Calculated properties

Within r2SCAN, tetragonal Ir₃La₂NiSb₄ in No. 115 is found to have an absorption of a small sphere in water (400 to 700 nm) of 17 μm²/μm³ and an absorption of a small sphere in water (700 to 1350 nm) of 8.5 μm²/μm³. Within r2SCAN, orthorhombic As₂BaRh₅ in No. 71 is found to have an absorption of a small sphere in water (400 to 700 nm) of 16 μm²/μm³ and an absorption of a small sphere in water (700 to 1350 nm) of 4.3 μm²/μm³. orthorhombic BaSi₄Y in No. 55 was studied in r2SCAN, where its absorption of a small sphere in water (400 to 700 nm) equals 21 μm²/μm³ and its absorption of a small sphere in water (700 to 1350 nm) equals 5.9 μm²/μm³. B11 AgTi was studied in r2SCAN, where its absorption of a small sphere in water (400 to 700 nm) equals 16 μm²/μm³ and its absorption of a small sphere in water (700 to 1350 nm) equals 3.4 μm²/μm³. Within r2SCAN+rVV10, orthorhombic Bi₃HfZr₂ in No. 63 is found to have an absorption of a small sphere in water (400 to 700 nm) of 11 μm²/μm³ and an absorption of a small sphere in water (700 to 1350 nm) of 4.0 μm²/μm³. Sr2Pt3ZnGe4 in P-4m2 was studied in r2SCAN, where its absorption of a small sphere in water (400 to 700 nm) equals 26 μm²/μm³ and its absorption of a small sphere in water (700 to 1350 nm) equals 6.4 μm²/μm³. Within r2SCAN, hexagonal Ga₆Sc₂Zr in No. 191 is found to have an absorption of a small sphere in water (400 to 700 nm) of 11 μm²/μm³ and an absorption of a small sphere in water (700 to 1350 nm) of 5.2 μm²/μm³. Ba2PdZnAl6 in R-3m was studied in r2SCAN, where its absorption of a small sphere in water (400 to 700 nm) equals 12 μm²/μm³ and its absorption of a small sphere in water (700 to 1350 nm) equals 5.2 μm²/μm³. Within r2SCAN, monoclinic Mg₂Y₃Zn₂ in No. 12 is found to have an absorption of a small sphere in water (400 to 700 nm) of 19 μm²/μm³ and an absorption of a small sphere in water (700 to 1350 nm) of 6.8 μm²/μm³. HoNiSb2 in P4/nmm was studied in r2SCAN, where its absorption of a small sphere in water (400 to 700 nm) equals 18 μm²/μm³ and its absorption of a small sphere in water (700 to 1350 nm) equals 6.1 μm²/μm³. Within r2SCAN, hexagonal InSe₂Ti in No. 187 is found to have an absorption of a small sphere in water (400 to 700 nm) of 20 μm²/μm³ and an absorption of a small sphere in water (700 to 1350 nm) of 8.9 μm²/μm³. cubic AuCSc₃ in No. 221 was studied in r2SCAN, where its absorption of a small sphere in water (400 to 700 nm) equals 15 μm²/μm³ and its absorption of a small sphere in water (700 to 1350 nm) equals 8.5 μm²/μm³. Within r2SCAN, MgZn2-type BaMg₂ is found to have an absorption of a small sphere in water (400 to 700 nm) of 29 μm²/μm³ and an absorption of a small sphere in water (700 to 1350 nm) of 4.7 μm²/μm³. Within r2SCAN, tetragonal GaSiTa₄ in No. 124 is found to have an absorption of a small sphere in water (400 to 700 nm) of 12 μm²/μm³ and an absorption of a small sphere in water (700 to 1350 nm) of 4.8 μm²/μm³. Within r2SCAN, cubic NiPtSr₂Zn₆ in No. 225 is found to have an absorption of a small sphere in water (400 to 700 nm) of 14 μm²/μm³ and an absorption of a small sphere in water (700 to 1350 nm) of 8.3 μm²/μm³. Within r2SCAN, La2Ir5P3 in Ibam is found to have an absorption of a small sphere in water (400 to 700 nm) of 15 μm²/μm³ and an absorption of a small sphere in water (700 to 1350 nm) of 5.3 μm²/μm³.